First-principles data

vdW-DF2 run on triclinic Pt2TeSCl4 (P1, #1) finished: formation energy per atom = -0.61 eV per atom
N12 run on Zr2SSeTe2 (Pm) (remark: doubtful: it includes the strain energy of another functional's geometry) finished: formation energy per atom = -1.10 eV per atom
DFT (LDA) run on tetragonal HfZrSn (P4/nmm, #129) (remark: doubtful: it includes the strain energy of another functional's geometry) finished: formation energy per atom = -0.46 eV per atom
DFT (r2SCAN) run on SnGe4Se2Te3 (R3m) finished: formation energy per atom = -0.10 eV per atom
DFT (LDA) run on rhombohedral HfNb4MoN6 (R3, #146) (remark: doubtful: it includes the strain energy of another functional's geometry) finished: formation energy per atom = -1.72 eV per atom
PET-OMAD-S (machine-learned potential) run on tetragonal Rh2PdSn (I4/mmm, #139) finished: formation energy per atom = -0.31 eV per atom
PET-OMat-S (machine-learned potential) run on tetragonal Ti3VRu8Ni4 (I4/mmm, #139) finished: formation energy per atom = -0.26 eV per atom
optB88-vdW run on tetragonal Cu4TiTe4 (I-42m, #121) finished: formation energy per atom = -0.28 eV per atom
DFT (r2SCAN) run on monoclinic Mn2CoS3O3 (Cm, #8) (remark: doubtful: it includes the strain energy of another functional's geometry) finished: formation energy per atom = -0.99 eV per atom
SevenNet-0+D3(BJ) (machine-learned potential) run on monoclinic LiTa3O8 (P2_1/c, #14) finished: formation energy per atom = -2.85 eV per atom
SCAN run on monoclinic Sc3Ga4AlAs8 (Pm, #6) (remark: doubtful: it includes the strain energy of another functional's geometry) finished: formation energy per atom = -0.58 eV per atom
hybrid DFT (HSE06) run on monoclinic TiIrAu (C2/m, #12) (remark: doubtful: it includes the strain energy of another functional's geometry) finished: formation energy per atom = -0.62 eV per atom
DFT (LDA) run on monoclinic ordered Mo0.5W0.5SSe (P2/m, #10) (remark: doubtful: it includes the strain energy of another functional's geometry) finished: formation energy per atom = -0.87 eV per atom
DFT (LDA) run on Pd2SeTe3 (P21) (remark: doubtful: it includes the strain energy of another functional's geometry) finished: formation energy per atom = -0.25 eV per atom
DFT (LDA) run on Sr2Ca3Bi2O2 (P-4m2) (remark: doubtful: it includes the strain energy of another functional's geometry) finished: formation energy per atom = -1.93 eV per atom
hybrid DFT (HSE06) run on tetragonal Mg4MnPd5 (P4/mmm, #123) (remark: not the ground state; doubtful: it includes the strain energy of another functional's geometry) finished: formation energy per atom = -0.82 eV per atom
SevenNet-0 (machine-learned potential) run on tetragonal FeAl3 (P4_2/mnm, #136) finished: formation energy per atom = -0.33 eV per atom [lab value: FeAl3 (C2/m): formation enthalpy -112.1 kJ/mol (298 K)]
DFT (r2SCAN) run on tetragonal Mg2Y3Sc (P4/mmm, #123) finished: formation energy per atom = -0.06 eV per atom
DFT (PBEsol) run on MnRe5Cd2Ge4 (Cmmm) (remark: not the ground state) finished: formation energy per atom = 0.34 eV per atom
PET-OMAD-S (machine-learned potential) run on tetragonal AgCu4Zn5 (P4/mmm, #123) finished: formation energy per atom = -0.10 eV per atom
hybrid DFT (HSE06) run on monoclinic ordered CaAl0.5Ga0.5AsO (Cm, #8) finished: formation energy per atom = -1.84 eV per atom
DFT (LDA) run on tetragonal ordered Sn0.125Ge0.25Si0.625 (P-42m, #111) finished: formation energy per atom = 0.07 eV per atom
hybrid DFT (HSE06) run on tetragonal Nb4Ir5Zn (P4/mmm, #123) (remark: doubtful: it includes the strain energy of another functional's geometry) finished: formation energy per atom = -0.59 eV per atom
DFT (PBEsol) run on tetragonal ZrPt5Zn4 (P4/mmm, #123) finished: formation energy per atom = -0.65 eV per atom